First-principles data

CsMgPO4·6H2O (space group P63mc)
functional: r2SCAN+rVV10
remark: has imaginary modes; without LO-TO splitting
ω$_{max}$(Γ): 3378 cm-1

LaMn2AsN2 (space group P21/m)
functional: r2SCAN
remark: has imaginary modes; without LO-TO splitting
ω$_{max}$(Γ): 678 cm-1

NiAsF (space group P21)
functional: r2SCAN
remark: without LO-TO splitting
ω$_{max}$(Γ): 426 cm-1

ordered GaTe$_{0.25}$Se$_{0.75}$ (space group No. 186)
functional: r2SCAN+rVV10
remark: without LO-TO splitting
ω$_{max}$(Γ): 303 cm-1